## As2In3Sb (11-20) (P3m1, no. 156), 4.4 Å thick film
PBE+D3 results
conduction band minimum below the vacuum level: 3.5 eV

## BN (P-6m2, no. 187), 2D sheet, 3-layer stack
LDA results
conduction band minimum below the vacuum level: 1.8 eV
lab value: BN (cubic, F-43m): electron affinity = -0.3 eV

## CsLiS (11-20) (P6_3/mmc, no. 194), 8.5 Å thick film
rSCAN results
conduction band minimum below the vacuum level: 1.3 eV

## O2SnSr (010) (P2_1/m, no. 11), 4.4 Å thick film
HSE06@PBE results
conduction band minimum below the vacuum level: 2.1 eV

## AlAs, (110) film, about 10 Å thick
rSCAN results
conduction band minimum below the vacuum level: 4.6 eV

## ClHf2PS2 (Pm, no. 6), 2D sheet, 4-layer stack
rev-vdW-DF2 results
remark: doubtful
conduction band minimum below the vacuum level: 5.5 eV

## A-type Y2O3 (P-3m1), (0001) surface, 5.9 Å film
LDA results
conduction band minimum below the vacuum level: 2.8 eV
lab value: Y2O3 (Ia-3): electron affinity = 1.84 eV

## CaO, (001) film, about 14 Å thick, with Sr for the outermost Ca
PBEsol results
conduction band minimum below the vacuum level: 1.0 eV